## orthorhombic perovskite scandium aluminate
r²SCAN+D4 results
polycrystalline shear modulus G: 135 GPa
polycrystalline elastic modulus E: 338 GPa
isotropic Poisson ratio ν: 0.258
elastic stiffness c11: 467 GPa
elastic stiffness c12: 161 GPa
elastic stiffness c13: 143 GPa
experiment: shear modulus = 140 GPa (perovskite, isotropic aggregate value)